AlGa3O6 [R-3] by LAK => CBM effective mass 0.30 m0
BiSb3Te6, two-dimensional (2D) nanosheet by RPBE+D3 => CBM effective mass 0.10 m0
Sn4S7Se [P3m1], +4.5% uniaxial strain along [0001], other dimensions held by PBEsol+D3(BJ) => CBM effective mass 0.38 m0
GaAlSe3 [Cm, No. 8] by PBE => CBM effective mass 0.19 m0